Relaxed structures from a DFT study of Te on Sb's site at the Sb core of the 90° Shockley partial in AlSb (F-43m)

They can include metastable forms and reference structures, such as a clean host or a free molecule. Learned potentials proposed many of the starting structures, and made any amorphous part.

The defect in the dipole's cell (Al288Sb287Te, charge -1), relaxed in r2SCAN:
576
Lattice="21.3824 -21.4636 0.0156 23.9224 21.4636 -0.0279 0 0 17.4789" pbc="T T T"
Sb 22.24 -18.34 0.039
Al 24.739 -17.432 0.032
Sb 17.039 -14.778 0.026
Sb 24.629 -14.756 0.018
Al 19.575 -13.87 0.026
Al 27.117 -13.814 0.005
Sb 11.955 -11.196 0.019
Sb 19.558 -11.187 0.017
Al 22.089 -10.288 0.011
Sb 22.138 -7.609 0.01
Al 9.378 -6.671 0.022
Al 17.102 -6.703 0.005
Al 24.665 -6.699 0.003
Sb 39.51 -4.172 0.049
Sb 9.286 -3.992 0.03
Sb 17.239 -4.026 0
Sb 24.801 -4.022 0.005
Al 4.183 -3.119 0.026
Al 19.81 -3.139 0.005
Al 27.328 -3.104 -0.003
Sb 20.183 -0.478 0.005
Sb 27.643 -0.435 0.006
Al 22.718 0.444 0.006
Al 30.172 0.488 -0.002
Sb 8.301 3.122 -0.006
Sb 23.022 3.113 -0.003
Sb 38.513 3.052 0.029
Al 25.555 4.03 0.001
Al 41.059 4.002 0.017
Al 18.124 4.064 -0.004
Sb 18.203 6.718 -0.01
Sb 25.683 6.708 -0.005
Al 20.703 7.6 -0.012
Al 28.216 7.606 0
Al 35.847 7.551 0
Sb 20.732 10.266 -0.011
Sb 28.263 10.287 -0.003
Al 23.233 11.179 -0.011
Al 30.796 11.18 0.002
Sb 23.197 13.854 -0.008
Sb 30.776 13.865 -0.002
Al 18.201 14.633 0.004
Al 25.705 14.759 -0.005
Sb 25.592 17.435 -0.003
Al 20.553 18.313 0.026
Sb 3.788 -0.453 0.111
Sb 41.498 -0.483 0.13
Al 8.664 0.432 0.075
Al 1.237 0.453 0.053
Al 38.914 0.4 0.253
Al 15.094 0.665 0.322
Al 12.73 0.66 1.411
Al 34.098 0.431 1.904
Sb 13.33 -3.899 2.027
Al 13.269 -6.606 2.123
Sb 35.863 -4.294 2.125
Al 31.09 -3.111 2.148
Sb 31.517 -0.448 2.09
Sb 34.542 3.069 2.112
Sb 11.931 3.169 2.06
Al 14.377 4.145 2.146
Al 9.472 7.644 2.117
Sb 18.471 -18.33 2.223
Al 20.987 -17.422 2.221
Sb 20.867 -14.748 2.207
Sb 28.362 -14.717 2.173
Al 15.752 -13.891 2.214
Al 23.383 -13.85 2.201
Sb 15.755 -11.188 2.197
Sb 23.355 -11.174 2.193
Sb 30.829 -11.166 2.156
Al 18.296 -10.283 2.205
Al 25.866 -10.259 2.188
Al 33.344 -10.338 2.167
Al 10.696 -10.243 2.209
Sb 33.341 -7.687 2.166
Sb 18.346 -7.595 2.207
Sb 25.914 -7.586 2.182
Sb 10.714 -7.527 2.204
Al 35.864 -6.923 2.159
Al 20.893 -6.706 2.198
Al 28.431 -6.684 2.168
Sb 5.5 -3.992 2.22
Sb 21.035 -4.027 2.205
Sb 28.565 -4.008 2.164
Al 15.978 -3.078 2.164
Al 23.584 -3.114 2.196
Sb 23.917 -0.447 2.216
Al 19.045 0.427 2.218
Al 26.477 0.467 2.22
Al 42.839 0.475 2.219
Sb 4.601 3.12 2.2
Sb 19.292 3.101 2.182
Sb 26.812 3.137 2.187
Al 37.175 3.904 2.2
Al 21.8 4.014 2.185
Al 29.38 4.021 2.203
Al 7.062 4.083 2.151
Sb 37.134 6.62 2.189
Sb 21.925 6.69 2.176
Sb 29.487 6.707 2.187
Sb 14.445 6.788 2.172
Al 16.963 7.589 2.174
Al 24.436 7.609 2.179
Al 32.045 7.569 2.197
Sb 16.979 10.242 2.172
Sb 24.484 10.289 2.178
Sb 32.088 10.276 2.186
Al 19.48 11.127 2.179
Al 27.003 11.198 2.181
Sb 19.455 13.788 2.191
Sb 26.984 13.879 2.184
Al 21.936 14.727 2.182
Al 29.509 14.789 2.187
Sb 21.829 17.4 2.19
Al 24.31 18.326 2.185
Sb 23.966 20.999 2.202
Al 38.3 -3.339 2.262
Al 8.027 -3.041 2.253
Sb 16.547 -0.457 2.257
Al 5.106 0.464 2.272
Sb 7.708 -0.367 2.425
Sb 37.877 -0.711 2.538
Sb 12.765 -0.408 3.944
Sb 35.288 -0.683 3.993
Al 29.609 -10.269 4.347
Sb 14.514 -7.527 4.346
Al 32.151 -6.74 4.345
Sb 32.207 -4.072 4.347
Al 34.732 -3.305 4.289
Al 12.17 -3.007 4.271
Sb 15.542 3.105 4.31
Al 10.73 4.122 4.269
Sb 10.716 6.779 4.289
Sb 13.21 10.295 4.349
Sb 22.247 -18.329 4.41
Al 24.75 -17.424 4.403
Sb 17.076 -14.753 4.393
Sb 24.635 -14.749 4.386
Al 19.604 -13.855 4.394
Al 27.136 -13.84 4.373
Sb 11.962 -11.192 4.39
Sb 19.578 -11.176 4.383
Sb 27.104 -11.167 4.368
Al 22.106 -10.279 4.378
Al 14.489 -10.238 4.373
Sb 22.16 -7.602 4.373
Sb 29.639 -7.603 4.351
Al 17.08 -6.666 4.389
Al 24.684 -6.686 4.367
Al 9.458 -6.546 4.395
Sb 39.544 -4.158 4.439
Sb 17.179 -3.979 4.398
Sb 24.841 -4.013 4.363
Sb 9.487 -3.812 4.405
Al 4.158 -3.126 4.397
Al 19.772 -3.119 4.384
Al 27.374 -3.093 4.359
Sb 3.788 -0.455 4.401
Sb 41.737 -0.47 4.428
Sb 27.806 -0.44 4.351
Al 15.269 0.417 4.415
Al 22.691 0.45 4.41
Al 30.428 0.394 4.426
Al 1.264 0.468 4.401
Sb 23.03 3.118 4.369
Sb 30.681 3.083 4.365
Sb 38.587 3.084 4.371
Sb 8.234 3.26 4.369
Al 33.295 3.882 4.369
Al 18.048 3.988 4.356
Al 25.564 4.041 4.367
Al 41.107 4.034 4.379
Sb 33.331 6.606 4.373
Sb 18.168 6.661 4.355
Sb 25.694 6.723 4.361
Al 13.212 7.646 4.353
Al 20.674 7.563 4.36
Al 28.228 7.63 4.362
Al 35.867 7.558 4.374
Sb 20.72 10.232 4.361
Sb 28.287 10.319 4.363
Al 15.733 11.108 4.356
Al 23.218 11.163 4.363
Al 30.828 11.228 4.363
Sb 15.725 13.758 4.355
Sb 23.19 13.839 4.368
Sb 30.842 13.934 4.365
Al 18.217 14.649 4.386
Al 25.694 14.75 4.368
Sb 25.578 17.425 4.374
Al 20.598 18.309 4.383
Sb 20.14 -0.457 4.462
Al 39.245 0.458 4.468
Al 8.816 0.668 4.711
Al 11.178 0.652 5.793
Sb 11.902 3.169 6.437
Sb 30.84 -11.163 6.528
Al 25.865 -10.261 6.55
Al 33.347 -10.299 6.543
Sb 33.351 -7.643 6.54
Al 35.863 -6.823 6.543
Al 28.43 -6.685 6.537
Sb 35.856 -4.168 6.533
Sb 21.051 -4.034 6.547
Sb 28.572 -4.018 6.538
Sb 13.318 -3.897 6.546
Al 23.599 -3.118 6.541
Al 31.074 -3.048 6.531
Sb 23.977 -0.456 6.544
Sb 31.81 -0.496 6.536
Al 35.512 0.389 6.534
Al 26.523 0.461 6.513
Sb 34.726 2.996 6.538
Sb 19.261 3.092 6.546
Sb 26.826 3.135 6.535
Al 14.397 4.036 6.508
Al 21.781 4.002 6.544
Al 29.393 4.024 6.526
Sb 14.429 6.706 6.522
Sb 21.916 6.68 6.545
Sb 29.49 6.71 6.536
Al 9.481 7.638 6.489
Al 16.94 7.561 6.535
Al 24.428 7.601 6.542
Al 32.047 7.571 6.535
Sb 16.973 10.22 6.534
Sb 24.478 10.28 6.547
Sb 32.088 10.278 6.542
Al 19.477 11.108 6.548
Al 26.996 11.188 6.545
Al 29.494 14.767 6.543
Sb 18.466 -18.33 6.609
Al 20.984 -17.427 6.602
Sb 20.87 -14.75 6.584
Sb 28.361 -14.708 6.575
Al 15.786 -13.86 6.575
Al 23.386 -13.853 6.575
Sb 15.771 -11.168 6.554
Sb 23.354 -11.176 6.565
Al 18.311 -10.278 6.565
Al 10.695 -10.245 6.571
Sb 18.361 -7.597 6.556
Sb 25.913 -7.588 6.55
Sb 10.711 -7.53 6.575
Al 20.906 -6.708 6.555
Al 13.263 -6.606 6.553
Sb 5.471 -4.021 6.575
Al 38.29 -3.184 6.575
Al 7.986 -3.062 6.574
Al 15.933 -3.047 6.606
Sb 38.085 -0.496 6.6
Al 18.824 0.435 6.628
Al 4.884 0.455 6.639
Al 42.895 0.48 6.619
Sb 4.59 3.132 6.582
Al 37.262 3.966 6.563
Al 7.062 4.093 6.582
Sb 37.183 6.664 6.554
Sb 19.465 13.768 6.557
Sb 26.97 13.866 6.552
Al 21.941 14.73 6.558
Sb 21.842 17.407 6.571
Al 24.324 18.335 6.57
Sb 24.039 21.016 6.598
Sb 7.374 -0.442 6.675
Sb 16.214 -0.375 6.775
Sb 11.145 -0.434 8.308
Al 11.801 -3.033 8.634
Al 30.307 0.405 8.558
Al 10.742 4.109 8.635
Al 27.118 -13.812 8.748
Sb 27.093 -11.148 8.739
Al 14.496 -10.278 8.743
Al 22.099 -10.279 8.75
Al 29.605 -10.272 8.714
Sb 14.546 -7.581 8.713
Sb 22.146 -7.602 8.747
Sb 29.631 -7.608 8.723
Al 17.104 -6.702 8.744
Al 24.672 -6.694 8.734
Al 32.141 -6.748 8.729
Sb 39.52 -4.15 8.727
Sb 32.191 -4.086 8.715
Sb 17.239 -4.025 8.737
Sb 24.812 -4.019 8.732
Al 19.811 -3.138 8.736
Al 27.342 -3.1 8.705
Sb 20.185 -0.478 8.728
Sb 27.721 -0.441 8.699
Al 22.721 0.444 8.71
Sb 8.298 3.125 8.735
Sb 23.023 3.113 8.724
Sb 30.655 3.086 8.692
Sb 15.627 3.253 8.727
Al 33.271 3.888 8.69
Al 25.557 4.029 8.711
Al 18.121 4.064 8.731
Sb 33.32 6.611 8.704
Sb 18.202 6.717 8.722
Sb 25.683 6.708 8.723
Sb 10.708 6.765 8.673
Al 35.859 7.55 8.731
Al 13.213 7.615 8.703
Al 20.702 7.598 8.732
Al 28.216 7.607 8.717
Sb 13.208 10.271 8.703
Sb 20.734 10.263 8.738
Sb 28.262 10.289 8.728
Al 15.727 11.099 8.711
Al 23.232 11.181 8.735
Al 30.796 11.181 8.724
Sb 15.715 13.753 8.707
Sb 23.199 13.856 8.747
Sb 30.774 13.867 8.732
Al 18.204 14.654 8.722
Al 25.705 14.763 8.744
Sb 22.234 -18.338 8.799
Al 24.735 -17.432 8.783
Sb 17.067 -14.751 8.77
Sb 24.63 -14.755 8.764
Al 19.596 -13.854 8.769
Sb 11.957 -11.196 8.759
Sb 19.569 -11.173 8.758
Al 9.377 -6.671 8.763
Sb 9.282 -3.991 8.772
Al 34.71 -3.313 8.764
Al 4.182 -3.116 8.781
Sb 41.692 -0.475 8.792
Al 8.656 0.434 8.822
Al 39.197 0.46 8.76
Sb 38.573 3.088 8.772
Al 41.096 4.034 8.772
Sb 25.593 17.438 8.761
Al 20.577 18.308 8.75
Sb 3.793 -0.45 8.887
Al 1.246 0.458 8.863
Sb 35.226 -0.693 9.046
Al 15.092 0.664 9.061
Al 12.731 0.659 10.15
Sb 37.799 -0.684 10.699
Sb 13.332 -3.901 10.765
Sb 11.932 3.169 10.798
Sb 28.361 -14.718 10.915
Al 23.373 -13.859 10.946
Sb 15.746 -11.204 10.939
Sb 23.344 -11.184 10.934
Sb 30.826 -11.169 10.898
Al 18.288 -10.293 10.944
Al 25.855 -10.269 10.928
Al 33.342 -10.344 10.909
Al 10.696 -10.247 10.946
Sb 33.331 -7.694 10.909
Sb 18.341 -7.602 10.946
Sb 25.897 -7.598 10.922
Sb 10.716 -7.53 10.942
Al 35.851 -6.926 10.93
Al 20.888 -6.711 10.933
Al 28.41 -6.7 10.906
Al 13.27 -6.608 10.863
Sb 35.843 -4.292 10.936
Sb 21.029 -4.031 10.938
Sb 28.517 -4.026 10.901
Al 38.273 -3.308 10.902
Al 15.98 -3.079 10.902
Al 23.577 -3.119 10.916
Al 31.031 -3.138 10.894
Sb 23.899 -0.451 10.92
Sb 31.296 -0.464 10.875
Al 19.053 0.425 10.948
Al 26.451 0.468 10.87
Sb 34.478 3.033 10.944
Sb 4.602 3.119 10.949
Sb 19.294 3.099 10.915
Sb 26.804 3.134 10.895
Al 37.132 3.861 10.932
Al 21.803 4.01 10.917
Al 29.37 4.021 10.867
Al 7.062 4.082 10.895
Al 14.379 4.144 10.883
Sb 37.115 6.588 10.922
Sb 21.927 6.686 10.915
Sb 29.484 6.707 10.895
Sb 14.446 6.787 10.907
Al 9.47 7.641 10.858
Al 16.966 7.583 10.905
Al 24.438 7.606 10.912
Al 32.039 7.575 10.883
Sb 16.982 10.235 10.894
Sb 24.486 10.286 10.919
Sb 32.086 10.28 10.902
Al 19.475 11.141 10.917
Al 27.004 11.195 10.916
Sb 19.442 13.808 10.923
Sb 26.984 13.877 10.928
Al 21.926 14.737 10.93
Al 29.509 14.787 10.925
Sb 21.804 17.412 10.948
Al 24.289 18.331 10.944
Sb 18.45 -18.344 10.993
Al 20.97 -17.434 10.983
Sb 20.855 -14.759 10.956
Al 15.735 -13.91 10.951
Sb 5.499 -3.993 10.969
Al 8.027 -3.041 10.999
Sb 16.553 -0.458 10.991
Al 33.796 0.421 10.964
Al 42.727 0.449 11.041
Al 5.102 0.463 11.043
Sb 23.892 20.999 10.997
Sb 7.705 -0.368 11.176
Sb 12.777 -0.409 12.682
Al 12.175 -3.007 13.01
Sb 15.548 3.105 13.048
Al 10.733 4.116 13.008
Sb 10.715 6.772 13.027
Al 24.747 -17.429 13.148
Sb 17.022 -14.811 13.138
Sb 24.627 -14.756 13.129
Al 19.56 -13.892 13.136
Al 27.127 -13.849 13.114
Sb 11.957 -11.205 13.129
Sb 19.552 -11.207 13.124
Sb 27.09 -11.178 13.108
Al 22.083 -10.301 13.118
Al 29.595 -10.287 13.088
Al 14.482 -10.249 13.113
Sb 22.138 -7.621 13.113
Sb 29.609 -7.623 13.093
Sb 14.512 -7.536 13.086
Al 32.122 -6.786 13.091
Al 17.077 -6.672 13.129
Al 24.66 -6.702 13.105
Al 9.461 -6.548 13.132
Sb 32.142 -4.119 13.087
Sb 39.474 -4.119 13.136
Sb 17.179 -3.983 13.137
Sb 24.798 -4.028 13.101
Sb 9.493 -3.815 13.143
Al 34.636 -3.329 13.08
Al 4.148 -3.129 13.143
Al 19.772 -3.122 13.121
Al 27.321 -3.11 13.088
Te 34.962 -0.659 13.078
Sb 27.609 -0.439 13.082
Al 38.632 0.324 13.137
Al 22.694 0.445 13.135
Al 30.123 0.491 13.055
Sb 38.463 3.013 13.13
Sb 23.03 3.113 13.102
Sb 30.586 3.141 13.085
Sb 8.239 3.254 13.109
Al 18.055 3.985 13.092
Al 25.563 4.034 13.088
Al 33.174 4.003 13.09
Al 41.027 3.964 13.133
Sb 18.173 6.657 13.088
Sb 25.696 6.716 13.093
Sb 33.281 6.689 13.096
Al 35.848 7.54 13.108
Al 13.212 7.632 13.091
Al 20.677 7.566 13.098
Al 28.229 7.624 13.084
Sb 20.717 10.239 13.098
Sb 13.208 10.277 13.086
Sb 28.289 10.313 13.095
Al 15.739 11.059 13.088
Al 23.217 11.164 13.104
Al 30.827 11.227 13.088
Sb 15.731 13.697 13.081
Sb 23.182 13.842 13.112
Sb 30.845 13.932 13.098
Al 18.185 14.674 13.107
Al 25.688 14.748 13.111
Sb 25.565 17.424 13.123
Al 20.53 18.334 13.123
Sb 22.244 -18.338 13.161
Sb 3.75 -0.461 13.159
Sb 20.143 -0.46 13.196
Sb 41.337 -0.485 13.167
Al 15.281 0.416 13.153
Al 1.209 0.454 13.178
Al 8.831 0.666 13.45
Al 11.191 0.651 14.53
Sb 35.831 -4.307 15.228
Al 33.765 0.389 15.179
Sb 11.908 3.168 15.176
Al 14.403 4.033 15.247
Al 9.476 7.622 15.228
Sb 18.432 -18.357 15.343
Al 20.96 -17.446 15.336
Sb 20.846 -14.769 15.321
Sb 28.357 -14.716 15.313
Al 15.724 -13.921 15.316
Al 23.366 -13.867 15.313
Sb 15.741 -11.213 15.293
Sb 23.338 -11.189 15.304
Sb 30.826 -11.184 15.267
Al 18.285 -10.307 15.306
Al 25.85 -10.274 15.289
Al 33.335 -10.341 15.283
Al 10.696 -10.245 15.309
Sb 33.327 -7.694 15.276
Sb 18.346 -7.619 15.296
Sb 25.889 -7.6 15.291
Sb 10.714 -7.53 15.314
Al 35.851 -6.941 15.263
Al 20.891 -6.723 15.297
Al 28.403 -6.703 15.279
Al 13.265 -6.606 15.291
Sb 5.477 -4.03 15.308
Sb 21.035 -4.046 15.291
Sb 28.505 -4.029 15.281
Sb 13.323 -3.897 15.284
Al 7.991 -3.066 15.309
Al 23.581 -3.128 15.291
Al 31.016 -3.145 15.274
Al 15.938 -3.046 15.345
Sb 23.929 -0.462 15.303
Sb 31.258 -0.469 15.252
Al 42.646 0.428 15.349
Al 26.45 0.478 15.29
Sb 34.443 3.016 15.252
Sb 4.598 3.127 15.317
Sb 19.266 3.094 15.288
Sb 26.791 3.144 15.285
Al 37.097 3.837 15.311
Al 21.789 3.998 15.284
Al 7.066 4.088 15.319
Al 29.341 4.051 15.278
Sb 37.106 6.571 15.3
Sb 14.432 6.701 15.261
Sb 21.92 6.677 15.283
Sb 29.472 6.731 15.281
Al 16.948 7.544 15.274
Al 24.435 7.593 15.281
Al 32.019 7.618 15.279
Sb 16.98 10.199 15.272
Sb 24.481 10.273 15.284
Sb 32.077 10.31 15.284
Al 19.471 11.123 15.281
Al 27.001 11.177 15.284
Sb 19.443 13.792 15.285
Sb 26.974 13.856 15.288
Al 21.921 14.742 15.294
Al 29.497 14.758 15.281
Sb 21.797 17.424 15.304
Al 24.286 18.34 15.305
Sb 23.87 21.009 15.33
Al 38.249 -3.314 15.363
Sb 7.385 -0.446 15.405
Al 18.836 0.435 15.37
Al 4.899 0.451 15.365
Sb 16.223 -0.374 15.516
Sb 37.767 -0.683 15.604
Sb 11.153 -0.435 17.043
Sb 35.152 -0.723 17.111
Sb 32.197 -4.102 17.441
Al 34.72 -3.351 17.405
Al 11.804 -3.034 17.371
Al 33.193 3.99 17.441
Al 10.744 4.104 17.374
Sb 10.707 6.759 17.413
Al 13.213 7.604 17.443
Sb 13.207 10.257 17.446
Sb 15.723 13.709 17.439
Sb 27.09 -11.151 17.477
Al 14.493 -10.28 17.48
Al 29.602 -10.278 17.452
Sb 14.546 -7.583 17.452
Sb 29.625 -7.612 17.458
Al 32.139 -6.769 17.459
Sb 30.6 3.143 17.463
Sb 15.629 3.254 17.469
Sb 33.286 6.682 17.459
Al 15.731 11.064 17.451
